Calculated properties

r2SCAN+rVV10 gives a top Mn atom (originally bonded to 5 Cl) carrying 2 THF on (10-14) MnCl2 surface (surface unit cell of 1.58 nm²) (remark: a state may be metastable) a QTAIM charge of the Mn atom of 1.49 e, a total Bader charge of the ligands of 0.05 e, a displacement of the Mn atom toward the vacuum of 0.79 Å, a shortest bond length between the Mn atom and the surface of 2.46 Å and a number of bonds still linking the Mn atom to the surface of 3.
r2SCAN molecular dynamics gives the recoil ejection of F from the surface of clean Ge(100)-p(2×2) buckled-dimer surface after addition of 3.1 F atoms per nm² (outermost F atom with 1 F-Ge bond to the surface, 5.156 eV recoil along the outward surface normal, 1.28 nm² cell, 0 K, single trajectory) an out-of-plane kinetic energy of the fluorine atom at 7.82 fs of 3.80 eV, an out-of-plane kinetic energy of the fluorine atom at 17.45 fs of 2.28 eV, an out-of-plane kinetic energy of the fluorine atom at 29.91 fs of 1.37 eV, an out-of-plane kinetic energy of the fluorine atom at 42.61 fs of 0.99 eV and an out-of-plane kinetic energy of the fluorine atom at 60.23 fs of 0.76 eV.